DFT results

| formula | case | method | remark | result |
|---|---|---|---|---|
| I in place of one Cu atom 3.7 Å below the Cu(110) surface | - | rev-vdW-DF2 | this method missed its lab check on pure metals | ΔE for host + HI(g) → host with I replacing one Cu + ½ H2(g) + Cu(s) 2.34 eV |
| Ag in place of one Si atom 1.9 Å below the Si-terminated TaSi2(10-12) surface | - | RPBE on rescaled rev-vdW-DF2 geometries | the same calculation in rev-vdW-DF2 missed its lab check on pure metals | ΔE_sub (Ag from Ag(s), Si to Si(s)) 2.53 eV; segregation energy relative to the equivalent site 4.2 Å below the surface (negative if this site is favored) 0.16 eV |
| Ir substituting for Ni in amorphous Ni55W45 | mean over sites | RPBE on r2SCAN geometries | not checked against measurements; a learned potential made the glass | site-substitution energy against elemental bulk Ir and Ni -0.21 eV |
| I substituting for one Zr atom at a depth of 4.3 Å in Si-terminated ZrSi2(021) | axes c < a < b, I relaxes off the site | RPBE on rescaled rev-vdW-DF2 geometries | the same calculation in rev-vdW-DF2 missed its lab check on pure metals | ΔE for host + HI(g) → host with I replacing one Zr + ½ H2(g) + Zr(s) 6.75 eV |
| single As-for-Si substitution in the terminating Si plane of NbSi2(10-12) | - | BEEF-vdW on rescaled rev-vdW-DF2 geometries | the same calculation in rev-vdW-DF2 missed its lab check on pure metals | energy change on replacing one silicon atom with arsenic drawn from gaseous AsH3 less 3/2 H2, the removed atom going to solid silicon -1.55 eV; segregation energy relative to the equivalent site 4.1 Å below the surface (negative if this site is favored) -1.21 eV |
| S substituting for one Ru atom at a depth of 4.3 Å in Al-terminated RuAl(100) | - | BEEF-vdW on rescaled rev-vdW-DF2 geometries | the same calculation in rev-vdW-DF2 missed its lab check on pure metals | substitution energy of S for Ru (S referenced to gas-phase H2S minus H2, Ru to solid Ru) 1.71 eV |
| single copper atom substituted into the molybdenum lattice 5.2 Å beneath the (111) face | - | r2SCAN+rVV10 on rescaled rev-vdW-DF2 geometries | the same calculation in rev-vdW-DF2 missed its lab check on pure metals; run without spin, though it may be magnetic | ΔE_sub (Cu from Cu(s), Mo to Mo(s)) 1.48 eV |
| single Cl-for-Mo substitution 4.6 Å deep in the Mo/Si-terminated (110) slab of tetragonal MoSi2 | Cl relaxes off the site | r2SCAN+rVV10 on rescaled rev-vdW-DF2 geometries | the same calculation in rev-vdW-DF2 missed its lab check on pure metals | ΔE for host + HCl(g) → host with Cl replacing one Mo + ½ H2(g) + Mo(s) 7.54 eV |
| W in place of one Ni atom 0.1 Å below the Ni/Si-terminated NiSi(010) surface | axes b < a < c | RPBE on rescaled rev-vdW-DF2 geometries | the same calculation in rev-vdW-DF2 missed its lab check on pure metals | substitution energy ΔE_sub (W source: solid W, Ni sink: bulk ferromagnetic Ni) 2.05 eV; segregation energy relative to the equivalent site 5.0 Å below the surface (negative if this site is favored) -0.01 eV |
| substitutional C on one Si site 4.4 Å below the Si-terminated C54-TiSi2(111) surface | axes a < b < c, C relaxes off the site | BEEF-vdW on rescaled rev-vdW-DF2 geometries | the same calculation in rev-vdW-DF2 missed its lab check on pure metals; the clean surface is partly reconstructed | ΔE_sub for C replacing Si, with μ(C) = E(CH4, gas) − 2 E(H2, gas) and μ(Si) = E(solid Si) per atom 4.00 eV |
| Bi substituting for W in amorphous W2N | mean over sites | DFT-r2SCAN | not checked against measurements; a learned potential made the glass | site-substitution energy against elemental bulk Bi and W 2.60 eV |
| substitutional Ta on one Si site 4.6 Å below the Si-terminated NiSi2(111) surface | - | RPBE on rescaled rev-vdW-DF2 geometries | the same calculation in rev-vdW-DF2 missed its lab check on pure metals | ΔE_sub (Ta from Ta(s), Si to Si(s)) 0.74 eV |